SiO<sub>2</sub> layer on Si<sub>0.75</sub>Ge<sub>0.25</sub>(110) strained to match silicon in-plane, Si dangling bond (backed by three Si, a centre of the Pb family) with added O near the interface, Si<sub>0.75</sub>Ge<sub>0.25</sub> side of interface 2, d = 0.8 Å | TASK (remark: one site in one model; shallow levels aren't counted; a lower structure may be missing; the passivant also bonds to other atoms; the defect moves or rebonds away from this site) | stable defect charge at E<sub>F</sub> − E<sub>V</sub> = 0, with E<sub>V</sub> that of Si<sub>0.75</sub>Ge<sub>0.25</sub> 1 e | q(E<sub>F</sub> = E<sub>CBM</sub>), Si<sub>0.75</sub>Ge<sub>0.25</sub> 0.00 e
formation of RuH(CH<sub>2</sub>CHCH<sub>2</sub>)<sub>2</sub>(CH<sub>3</sub>) from Ru(CH<sub>2</sub>CHCH<sub>2</sub>)<sub>2</sub> and CH<sub>4</sub> by gas-phase oxidative addition | transition-state theory with Eckart tunneling on r2SCAN-D4//ωB97X-D3(BJ) (remark: the same calculation in ωB97M-V missed its lab check on rates; may be far slower at low pressure) | common logarithm of the high-pressure limiting rate coefficient in cm³ molecule⁻¹ s⁻¹ at 100 °C -15.3 | common logarithm of the high-pressure limiting rate coefficient in cm³ molecule⁻¹ s⁻¹ at 200 °C -14.9 | common logarithm of the high-pressure limiting rate coefficient in cm³ molecule⁻¹ s⁻¹ at 300 °C -14.5 | common logarithm of the high-pressure limiting rate coefficient in cm³ molecule⁻¹ s⁻¹ at 400 °C -14.3
dimolybdenum carbide (Pbcn), mode I cleavage on (001), ζ-Fe<sub>2</sub>N type, a < c < b, in-plane cut sharing one layer's atoms between the two slabs, C/C terminations | PBEsol on rescaled r2SCAN geometries (remark: not checked against measurements; this cut was chosen for its relaxed work, and a flat one may break fewer bonds) | unrelaxed work of separation (both surfaces combined) 7.94 J/m^2 | maximum traction under rigid separation (estimated at the r2SCAN peak-traction opening) 53.9 GPa
gas-phase Nb(t-Bu)Cl<sub>4</sub> → NbCl<sub>4</sub> + t-Bu | r2SCAN-D4//ωB97X-D3(BJ) (remark: not checked against measurements) | bond cleavage energy at 0 K 1.12 eV